Crystal & System & Method & Remark & Result \\
\hline
Cu2O(100) with 5.6 bridging OH per nm² (a model of copper's native oxide), carrying the product of Mo(cht)(CO)3 → Mo(cht)(CO)2* + CO & reaction Mo(cht)(CO)2* + H2 → Mo(cht)(CO)2(H2) (which leaves the surface), 1.43 nm² periodic slab model & optB88-vdW//r²SCAN+rVV10 & not checked against measurements; the reference surface relaxed to a lower form & transition-state energy relative to the adsorbed state 0.86 eV; saddle-point energy relative to the isolated reactants 0.74 eV; energy change of reaction from isolated reactants to adsorbed products 0.29 eV; ΔE_rxn (separated reactants → separated products) 1.12 eV; desorption energy of the gaseous by-product 0.82 eV \\
bare Pt(111) & HfCl4 adsorbed on a full inhibitor layer of butylphosphonic acid (bound by BuPO3H2 → PC4H10O3* + ½ H2; 4.8 per nm²), 1.67 nm² cell & transition-state theory on r²SCAN+rVV10 & not checked against measurements; with estimated vibrations & Arrhenius Ea for molecular desorption at 250 °C 0.91 eV; log10 of the frequency factor for molecular desorption in s⁻¹ at 250 °C 17.2; base-10 logarithm of the rate constant for desorption of the intact molecule in s⁻¹ at 150 °C 6.3; base-10 logarithm of the rate constant for desorption of the intact molecule in s⁻¹ at 250 °C 8.4; base-10 logarithm of the rate constant for desorption of the intact molecule in s⁻¹ at 350 °C 9.8 \\